Computed values

Task: estimate the LAK on r2SCAN geometries result for a Zn atom (bonded to 5 O; 1.99 Å from the defect) at an O vacancy (charge +2; the missing O was bonded to 1 In and 3 Zn; nearest metals Zn at 2.0 Å, Zn at 2.1 Å, In at 2.3 Å, Zn at 2.6 Å and In at 3.2 Å) in a-InGaZnO₄ (remark: such values missed their lab check; a learned potential made the glass).
Answer: C_Q (e²qQ/h) of ⁶⁷Zn 21.6 MHz

Task: estimate the hybrid DFT (HSE06) result for a Hg atom occupying a Si lattice site (HgSi) in zincblende SiGe (an ordered alloy, net spin 3 μB at charge +1 and 2 μB at charge 0) (remark: the spin is unsure).
Answer: generalised configuration coordinate offset ΔQ between the +1 and 0 charge states 1.68 amu^½ Å and largest shift in atomic position between the relaxed +1 and 0 charge states 0.07 Å

Q: What does DFT (r2SCAN) give for Cu diffusing interstitially in monoclinic ZrO₂ (space group P2₁/c) (path: the lowest for long-range travel within one plane, charge +1) (remark: not checked against measurements)?
A: The migration barrier E_m is 1.73 eV, the ΔV_m (> 0 if the migration barrier rises under compression) is 6.9 Å^3, the strain derivative of the migration barrier for biaxial strain in the (001) plane (tensile positive) is -97 meV/% and the strain derivative of the migration barrier for uniaxial stress along [100] (tensile strain positive) is -32 meV/%.

Q: What does CCSD(T)//ωB97X-D3(BJ) give for gas-phase Zr(NH₂)₂ fragmentation yielding Zr(NH₂) and NH₂ (remark: not checked against measurements; a ground state's spin is unsure)?
A: The bond dissociation energy at 0 K is 4.20 eV.